Crystal	Symmetry	System	Functional	Remark	Result	observed
HfSSe	-	sheet	HSE06	-	calculated smallest direct gap 2.410 eV	-
Li2CuSb	F-43m	+2% biaxial strain in the (001) plane	revPBE	-	volume 16.8 Å³/atom	-
NaAgB2Se4	I422	-	PET-OMAD-S (machine-learned potential)	-	lowest optical phonon at the zone centre (negative if imaginary) -42.92 cm⁻¹	-
double perovskite Ca2CoReO6	-	-	PBE+U	-	volume 11.8 Å³/atom	-
ordered Ge1.5Si1.5N4	P-6	-	HSE06@PBE	-	calculated band gap 4.74 eV	-
Zn2As3I	C2/c	uniaxial strain ∥ [010]: +1.5%	LDA	-	calculated smallest direct gap 1.034 eV	-
K2TaNbO6	R3m	-	PBEsol	-	calculated smallest direct gap 2.115 eV	-
NiCu3	Cmmm	+2.4% biaxial strain in the (100) plane	PBEsol	-	lattice constant a 4.924 Å; lattice constant b 7.180 Å; lattice constant c 2.573 Å; density 9.104 g/cm³; mean distance to the nearest neighbour 2.462 Å; shortest distance from Cu to its first shell of neighbours 2.462 Å	-
Al3FeCo2Ni2	I4mm	uniaxial strain ∥ [100]: -0.8%	PBEsol	-	net magnetic moment 0.62 μB/atom	-
ZrMoN2	R-3m	+1.5% biaxial strain parallel to (0001), zero out-of-plane strain	PBEsol	-	density of states within about 0.2 eV of the Fermi level 0.568 states/eV per atom; energy relative to the unstrained cell 9.747 meV/atom; mean in-plane stress, positive in tension 9.528 GPa	-
Ni2SeS	P-6m2	-	r2SCAN	-	elastic constant C13 101.0 GPa; elastic constant C33 188.6 GPa; elastic constant C44 2.96 GPa; Poisson's ratio (Hill average) 0.456	-
Co2Si-type dinickel germanide	-	-	PET-OMat-S (machine-learned potential)	-	formation energy -0.30 eV/atom	formation enthalpy = -26.3 kcal/mol (298 K)
PtPdGeSi	Pmc21	uniaxial strain ∥ [001]: -0.8%	r2SCAN	-	lattice constant a 3.604 Å; lattice constant b 6.150 Å; lattice constant c 5.623 Å; density 10.72 g/cm³; mean distance to the nearest neighbour 2.457 Å; shortest distance from Pt to its first shell of neighbours 2.481 Å	-
La4Mn3FeSi4	Pmm2	-1.5% equibiaxial strain in (001)	LAK	-	density of states within about 0.4 eV of the Fermi level 0.766 states/eV per atom; spin polarisation near the Fermi level -30.33 %; largest spin moment on one atom 2.925 μB	-
Fe5Pt3	Im-3m	-	SCAN	doubtful: it includes the strain energy of another functional's geometry	formation energy -0.27 eV/atom	-
CoAgNi2Ge4	Pm	-	PBEsol	-	density of states within about 0.2 eV of the Fermi level 0.346 states/eV per atom	-
Mg2ZrSiO6	Pmm2	-	LDA	doubtful	hole mass (harmonic mean over directions) 1.562 m_e	-
AlB3N4	Imm2	under 6 GPa pressure	PBE0	-	calculated band gap 5.11 eV	-
hexagonal dinickel silicide	-	-	rev-vdW-DF2	-	formation energy -0.50 eV/atom	Ni2Si (Pnma): formation enthalpy = -144 kJ/mol (298 K)
ordered K0.5Na0.5Fe2As2	Cmmm	ferromagnetic (001) planes stacked antiferromagnetically	r2SCAN+rVV10	-	net magnetic moment 0.05 μB/atom	-
LaY5Ta2O14	C2/m	-	PBE	-	hole mass (harmonic mean over directions) 1.962 m_e	-
ordered ZnS0.6Te0.4	C2	uniaxial strain ∥ [010]: +2%	PET-OMat-S (machine-learned potential)	-	energy relative to the unstrained cell 1.451 meV/atom; uniaxial stress, positive in tension 0.996 GPa	-
NbMoIrAg	Pmm2	on the lattice of WMoIrAg	rSCAN	-	density of states within about 0.2 eV of the Fermi level 0.697 states/eV per atom; mean Fermi velocity 4.030 10⁵ m/s	-
RuCo3Si4	R3	-0.75% biaxial strain in the (0001) plane	CHGNet 0.3.0 (machine-learned potential)	-	volume 11.4 Å³/atom	-